Computed values

According to r2SCAN+rVV10, C6H6BFO2 (P2_1/c) has an electron density of states mass of 8.6 m_e, an effective density of conduction states at 300 K of 6.3e+20 per cm³, a distance to the next conduction band of 0.00 eV, a hole mass of 4.5 m_e, a hole density of states mass of 9.2 m_e and an effective density of valence states at 300 K of 7e+20 per cm³.

At the r2SCAN meta-GGA level, the rubidium sodium zinc oxide RbNaZn3O4 (Cm) shows an electron density of states mass of 0.30 m_e, an effective density of conduction states at 300 K of 4e+18 per cm³, a distance to the next conduction band of 3.91 eV, a hole mass of 3.1 m_e, a hole density of states mass of 4.8 m_e and an effective density of valence states at 300 K of 2.7e+20 per cm³.

At the r2SCAN+U+rVV10 level, the cesium silver vanadium bromide CsAgVBr6 (C2) shows an electron density of states mass of 10 m_e, an effective density of conduction states at 300 K of 8.3e+20 per cm³, a distance to the next conduction band of its spin of 0.70 eV, a hole mass of 4.4 m_e, a hole density of states mass of 4.3 m_e and an effective density of valence states at 300 K of 2.3e+20 per cm³.

According to r2SCAN+rVV10, the samarium bismuth sulfide SmBi3S6 (P2_1/m) has an electron density of states mass of 0.95 m_e, an effective density of conduction states at 300 K of 2.3e+19 per cm³, a distance to the next conduction band of 0.40 eV, a hole mass of 1.1 m_e, a hole density of states mass of 1.3 m_e and an effective density of valence states at 300 K of 3.9e+19 per cm³.

At the r2SCAN+rVV10 level, InGeS3 (P-31m) shows an electron density of states mass of 0.21 m_e, an effective density of conduction states at 300 K of 2.4e+18 per cm³, a distance to the next conduction band of 0.78 eV, a hole mass of 1.2 m_e, a hole density of states mass of 4.3 m_e and an effective density of valence states at 300 K of 2.2e+20 per cm³.

At the r2SCAN meta-GGA level, CaTaAsO6 (P-31c) shows an electron density of states mass of 1.1 m_e, an effective density of conduction states at 300 K of 2.8e+19 per cm³, a distance to the next conduction band of 0.03 eV, a hole mass of 6.1 m_e, a hole density of states mass of 13 m_e and an effective density of valence states at 300 K of 1.2e+21 per cm³.

According to r2SCAN+U, low-temperature 2H-BaMnO3 has an electron density of states mass of 6.6 m_e, an effective density of conduction states at 300 K of 4.2e+20 per cm³, a distance to the next conduction band of its spin of 0.00 eV, a hole mass of 4.3 m_e, a hole density of states mass of 4.6 m_e and an effective density of valence states at 300 K of 2.5e+20 per cm³.

According to r2SCAN meta-GGA, brenkite (Ca2(CO3)F2) has an electron density of states mass of 6.2 m_e, an effective density of conduction states at 300 K of 3.9e+20 per cm³, a distance to the next conduction band of 0.00 eV, a hole mass of 43 m_e, a hole density of states mass of 29 m_e and an effective density of valence states at 300 K of 3.9e+21 per cm³.

According to r2SCAN+rVV10, RbLuSiS4 (Pnma) has an electron density of states mass of 2.1 m_e, an effective density of conduction states at 300 K of 7.9e+19 per cm³, a distance to the next conduction band of 0.00 eV, a hole mass of 1.3 m_e, a hole density of states mass of 3.5 m_e and an effective density of valence states at 300 K of 1.7e+20 per cm³.

At the r2SCAN+rVV10 level, the cesium barium strontium chloride Cs3BaSr2Cl9 (P-3m1) shows an electron density of states mass of 0.46 m_e, an effective density of conduction states at 300 K of 7.9e+18 per cm³, a distance to the next conduction band of 0.72 eV, a hole mass of 3.4 m_e, a hole density of states mass of 9.1 m_e and an effective density of valence states at 300 K of 6.9e+20 per cm³.

According to r2SCAN+U, the cesium thallium uranium chloride Cs2TlUCl8 (P2/m) has an electron density of states mass of 12 m_e, an effective density of conduction states at 300 K of 1e+21 per cm³, a distance to the next conduction band of its spin of 0.00 eV, a distance to the conduction bottom of the other spin of 0.45 eV, a hole mass of 4.3 m_e and a hole density of states mass of 5.5 m_e.

At the r2SCAN meta-GGA level, CuMg30NbO32 (P4/mmm) shows an electron density of states mass of 14 m_e, an effective density of conduction states at 300 K of 1.4e+21 per cm³, a distance to the next conduction band of 0.00 eV, a hole density of states mass of 19 m_e, an effective density of valence states at 300 K of 2e+21 per cm³ and a distance to the next valence band of 1.12 eV.

At the r2SCAN meta-GGA level, LiGd(CO3)2 (C2/c) shows an electron density of states mass of 28 m_e, an effective density of conduction states at 300 K of 3.7e+21 per cm³, a distance to the next conduction band of its spin of 0.00 eV, a distance to the conduction bottom of the other spin of 1.25 eV, a hole mass of 2.7 m_e and a hole density of states mass of 1.8 m_e.

At the r2SCAN meta-GGA level, BiGaTeO6 (P-31c) shows an electron density of states mass of 0.49 m_e, an effective density of conduction states at 300 K of 8.6e+18 per cm³, a distance to the next conduction band of 0.99 eV, a hole mass of 0.67 m_e, a hole density of states mass of 1.0 m_e and an effective density of valence states at 300 K of 2.7e+19 per cm³.

According to r2SCAN+U, the barium magnesium uranium oxide Ba3MgU2O9 (P-3m1) has an electron density of states mass of 8.1 m_e, an effective density of conduction states at 300 K of 5.8e+20 per cm³, a distance to the next conduction band of its spin of 0.00 eV, a hole density of states mass of 32 m_e, an effective density of valence states at 300 K of 4.5e+21 per cm³ and a distance to the next valence band of its spin of 1.02 eV.

At the r2SCAN+rVV10 level, Li2PbGeCl6 (R3) shows an electron density of states mass of 5.5 m_e, an effective density of conduction states at 300 K of 3.2e+20 per cm³, a distance to the next conduction band of 0.25 eV, a hole mass of 7.0 m_e, a hole density of states mass of 8.9 m_e and an effective density of valence states at 300 K of 6.6e+20 per cm³.

According to r2SCAN+U, Rb2KUCl8 (P2/m) has an electron density of states mass of 13 m_e, an effective density of conduction states at 300 K of 1.2e+21 per cm³, a distance to the next conduction band of its spin of 0.00 eV, a distance to the conduction bottom of the other spin of 0.45 eV, a hole mass of 16 m_e and a hole density of states mass of 10 m_e.

According to r2SCAN+rVV10, the cesium silver copper sulfide CsAg2CuS2 (C2/m) has an electron density of states mass of 0.64 m_e, an effective density of conduction states at 300 K of 1.3e+19 per cm³, a distance to the next conduction band of 1.26 eV, a hole mass of 0.76 m_e, a hole density of states mass of 0.84 m_e and an effective density of valence states at 300 K of 1.9e+19 per cm³.

At the r2SCAN meta-GGA level, NaNiPS4 (I4/mcm) shows an electron density of states mass of 2.1 m_e, an effective density of conduction states at 300 K of 7.5e+19 per cm³, a distance to the next conduction band of 0.01 eV, a hole mass of 2.6 m_e, a hole density of states mass of 2.6 m_e and an effective density of valence states at 300 K of 1e+20 per cm³.

According to r2SCAN+rVV10, the potassium tin iodide KSn2I5 (I4/mcm) has an electron density of states mass of 0.85 m_e, an effective density of conduction states at 300 K of 2e+19 per cm³, a distance to the next conduction band of 0.62 eV, a hole mass of 1.6 m_e, a hole density of states mass of 4.7 m_e and an effective density of valence states at 300 K of 2.6e+20 per cm³.

According to r2SCAN meta-GGA, Ti2ON2 (P1) has an electron density of states mass of 1.0 m_e, an effective density of conduction states at 300 K of 2.6e+19 per cm³, a distance to the next conduction band of 0.61 eV, a hole mass of 1.7 m_e, a hole density of states mass of 3.6 m_e and an effective density of valence states at 300 K of 1.7e+20 per cm³.

According to r2SCAN meta-GGA, KLuFeS3 (Cm) has an electron density of states mass of 6.4 m_e, an effective density of conduction states at 300 K of 4e+20 per cm³, a distance to the next conduction band of its spin of 0.13 eV, a distance to the conduction bottom of the other spin of 0.20 eV, a hole mass of 13 m_e and a hole density of states mass of 4.0 m_e.

According to r2SCAN+rVV10, NaGeP (R3m) has an electron density of states mass of 1.1 m_e, an effective density of conduction states at 300 K of 2.8e+19 per cm³, a distance to the next conduction band of 1.28 eV, a hole mass of 0.45 m_e, a hole density of states mass of 3.3 m_e and an effective density of valence states at 300 K of 1.5e+20 per cm³.

According to r2SCAN+U, the lanthanum magnesium manganese oxide La2MgMnO6 (R-3) has an electron density of states mass of 2.1 m_e, an effective density of conduction states at 300 K of 7.5e+19 per cm³, a distance to the next conduction band of its spin of 0.24 eV, a hole mass of 3.2 m_e, a hole density of states mass of 3.1 m_e and an effective density of valence states at 300 K of 1.4e+20 per cm³.

According to r2SCAN+U, Fr2TlCoF6 (Immm) has an electron density of states mass of 25 m_e, an effective density of conduction states at 300 K of 3.1e+21 per cm³, a distance to the next conduction band of its spin of 0.24 eV, a hole mass of 1.1 m_e, a hole density of states mass of 1.4 m_e and an effective density of valence states at 300 K of 4e+19 per cm³.

At the r2SCAN+rVV10 level, C10H24CuN4O14 (P-1) shows an electron density of states mass of 18 m_e, an effective density of conduction states at 300 K of 1.9e+21 per cm³, a distance to the next conduction band of its spin of 1.11 eV, a distance to the conduction bottom of the other spin of 1.11 eV, a hole density of states mass of 16 m_e and an effective density of valence states at 300 K of 1.7e+21 per cm³.

At the r2SCAN+rVV10 level, Zn2AsI (I-42d) shows an electron density of states mass of 0.14 m_e, an effective density of conduction states at 300 K of 1.3e+18 per cm³, a distance to the next conduction band of 0.70 eV, a hole mass of 0.58 m_e, a hole density of states mass of 2.0 m_e and an effective density of valence states at 300 K of 7.1e+19 per cm³.

At the r2SCAN meta-GGA level, La5AcN6 (C2/m) shows an electron density of states mass of 0.61 m_e, an effective density of conduction states at 300 K of 1.2e+19 per cm³, a distance to the next conduction band of 1.18 eV, a hole mass of 0.67 m_e, a hole density of states mass of 1.6 m_e and an effective density of valence states at 300 K of 5.1e+19 per cm³.

At the r2SCAN+rVV10 level, HfS2 (R-3m) shows an electron density of states mass of 1.5 m_e, an effective density of conduction states at 300 K of 4.6e+19 per cm³, a distance to the next conduction band of 2.88 eV, a hole mass of 0.86 m_e, a hole density of states mass of 3.0 m_e and an effective density of valence states at 300 K of 1.3e+20 per cm³.

According to r2SCAN+rVV10, SeS2 (P1) has an electron density of states mass of 3.7 m_e, an effective density of conduction states at 300 K of 1.8e+20 per cm³, a distance to the next conduction band of 0.45 eV, a hole mass of 1.6 m_e, a hole density of states mass of 2.2 m_e and an effective density of valence states at 300 K of 8.1e+19 per cm³.

At the r2SCAN meta-GGA level, the potassium sodium neptunium oxide K2NaNpO4 (P2/m) shows an electron density of states mass of 16 m_e, an effective density of conduction states at 300 K of 1.6e+21 per cm³, a distance to the next conduction band of its spin of 0.05 eV, a distance to the conduction bottom of the other spin of 0.45 eV, a hole mass of 19 m_e and a hole density of states mass of 15 m_e.

According to r2SCAN meta-GGA, CsAg(NO3)2 (C2/m) has an electron density of states mass of 7.2 m_e, an effective density of conduction states at 300 K of 4.9e+20 per cm³, a distance to the next conduction band of 0.00 eV, a hole mass of 7.0 m_e, a hole density of states mass of 14 m_e and an effective density of valence states at 300 K of 1.3e+21 per cm³.